Simulation summary

## TiCuAu (#191), 1:1 superlattice
EAM (force field) results
bulk modulus K: 117 GPa

## OsRuAl4 (#14), 2:2 superlattice
PBEsol results
bulk modulus K: 182 GPa

## NaSrSb (#216)
PET-MAD-S 1.6 (machine-learned potential) results
bulk modulus K: 26 GPa

## VIrNiSi3 (#160)
MACE-MPA-0 (machine-learned potential) results
bulk modulus K: 154 GPa